First-principles data

Task: estimate the DFT-r2SCAN result for a sheet of HfSeTe (biaxial in-plane strain ε = +6%).
Answer: computed smallest direct gap 1.295 eV